In$_2$Co$_3$Te$_2$ (space group R-3m, rhombohedral), ferromagnetic (0001) planes stacked antiferromagnetically by BLYP -> DOS near E$_F$ (about ±0.4 eV) 0.967 states/eV per atom, highest spin magnetic moment among all atomic sites 0.451 μB
ordered PtIn$_{1.5}$Al$_{0.5}$ (space group Cmmm, orthorhombic), (001) plane strained biaxially by -4.5% by PBEsol -> DOS near E$_F$ (about ±0.4 eV) 0.355 states/eV per atom, average in-plane stress (σ$_{xx}$ + σ$_{yy}$)/2 (tensile > 0) -9.304 GPa
Ni$_4$ZrAs$_2$ (space group P4$_2$/mnm, tetragonal) by PBEsol -> DOS near E$_F$ (about ±0.4 eV) 0.721 states/eV per atom
AlCu$_9$PtIr (space group Imm2, orthorhombic) by LDA -> DOS near E$_F$ (about ±0.4 eV) 0.380 states/eV per atom
ZrTiGe2 (space group Pmma), +2% biaxial strain in the (001) plane, other dimensions held by PBE -> DOS near E$_F$ (about ±0.4 eV) 0.604 states/eV per atom, strain energy per atom 12.24 meV per atom, average in-plane stress (σ$_{xx}$ + σ$_{yy}$)/2 (tensile > 0) 5.635 GPa
Pb3C2Ge (space group Pm) by PBEsol -> DOS near E$_F$ (about ±0.4 eV) 0.215 states/eV per atom
Zr3AlC2 MAX phase (space group P63/mmc) by PBE -> DOS near E$_F$ (about ±0.4 eV) 0.306 states/eV per atom
CuAu-I-type IrMn by PBE -> DOS near E$_F$ (about ±0.4 eV) 1.047 states/eV per atom, highest spin magnetic moment among all atomic sites 2.377 μB
Ni$_2$Ti$_2$GeSi (space group P2$_1$/m, monoclinic), (010) plane strained biaxially by -1% by r2SCAN (remark: doubtful: the average over energy may be far from the value at the Fermi level itself, and can even change the other way) -> DOS near E$_F$ (about ±0.4 eV) 0.489 states/eV per atom
PdSrO$_2$ (space group P4/mmm, tetragonal) by AM05 (remark: doubtful) -> DOS near E$_F$ (about ±0.4 eV) 0.453 states/eV per atom
Zr2TaCo2Si3 (space group Cmc21), +0.8% biaxial strain in the (001) plane by PW91 -> DOS near E$_F$ (about ±0.4 eV) 0.651 states/eV per atom
VW$_3$GeSi$_7$ (space group Cm, monoclinic) by PBEsol -> DOS near E$_F$ (about ±0.4 eV) 0.251 states/eV per atom
GaB2Sb2P (space group Amm2) by LDA -> DOS near E$_F$ (about ±0.4 eV) 0.181 states/eV per atom
Ag12Sn3Sb (space group Pmm2), +1% uniaxial strain along [100] by PBEsol -> DOS near E$_F$ (about ±0.4 eV) 0.255 states/eV per atom, strain energy per atom 0.506 meV per atom, uniaxial stress (+ tensile, − compressive) 0.829 GPa
Ti2B (space group Fd-3m) by WC -> DOS near E$_F$ (about ±0.4 eV) 0.878 states/eV per atom
VNbTaN$_3$ (space group P3m1, trigonal), at a pressure of 4 GPa by PBEsol -> DOS near E$_F$ (about ±0.4 eV) 0.301 states/eV per atom
NbW$_3$S$_8$ (space group P-6m2, hexagonal), (0001) plane strained biaxially by +3% by LDA+SOC (remark: doubtful) -> DOS near E$_F$ (about ±0.4 eV) 0.193 states/eV per atom
Re$_2$Mo$_2$S$_5$Se$_3$ (space group Pm, monoclinic), +3% shear deformation between [010] and [001] by PBE+D3(BJ) (remark: doubtful: the cells may differ in a second way, such as a distortion that only some of them made, so their differences needn't come from the stated change) -> DOS near E$_F$ (about ±0.4 eV) 0.454 states/eV per atom, strain energy per atom 1.800 meV per atom
Al$_3$In$_2$CuO$_8$ (space group Cm, monoclinic), biaxially strained by +1.6% in the (001) plane, cell otherwise fixed by PBE -> DOS near E$_F$ (about ±0.4 eV) 0.113 states/eV per atom, spin polarisation near the Fermi level -24.79 %, highest spin magnetic moment among all atomic sites 0.104 μB, strain energy per atom 5.942 meV per atom, average in-plane stress (σ$_{xx}$ + σ$_{yy}$)/2 (tensile > 0) 5.418 GPa
Ga$_4$AgAu (space group Pmn2$_1$, orthorhombic), biaxially strained by +1.6% in the (010) plane, cell otherwise fixed by PBEsol -> DOS near E$_F$ (about ±0.4 eV) 0.335 states/eV per atom, strain energy per atom 4.949 meV per atom, average in-plane stress (σ$_{xx}$ + σ$_{yy}$)/2 (tensile > 0) 2.758 GPa
Hf$_6$CN$_5$ (space group P-3m1, trigonal), uniaxial [1-100] strain of -0.5% by LDA -> DOS near E$_F$ (about ±0.4 eV) 0.276 states/eV per atom
Co8Si3Ge (space group Pm), -2% uniaxial strain along [010] by PBEsol (remark: doubtful: the average over energy may be far from the value at the Fermi level itself, and can even change the other way) -> DOS near E$_F$ (about ±0.4 eV) 0.999 states/eV per atom
ordered Ta$_{0.25}$Nb$_{0.75}$O$_2$ (space group Cmmm, orthorhombic) by PBEsol -> DOS near E$_F$ (about ±0.4 eV) 0.455 states/eV per atom, Voigt–Reuss–Hill shear modulus 97.88 GPa, VRH-averaged elastic modulus E 260.6 GPa
bcc elemental antimony by PBE+D3(BJ) -> DOS near E$_F$ (about ±0.4 eV) 0.602 states/eV per atom, Voigt–Reuss–Hill shear modulus 28.37 GPa, VRH-averaged elastic modulus E 74.94 GPa, polycrystalline Poisson's ratio ν (Hill average) 0.321, polycrystalline longitudinal sound velocity 3.702 km/s, transverse sound velocity v$_t$ of the polycrystalline aggregate 1.901 km/s [expt.: Sb (R-3m): Young's modulus = 77.9 GPa (as-cast), longitudinal speed of sound = 3420 m/s, transverse speed of sound = 1.73 km/s (293 K); Sb (trigonal, R-3m): shear modulus = 20 GPa; Sb (α-As type, R-3m): Poisson's ratio = 0.25]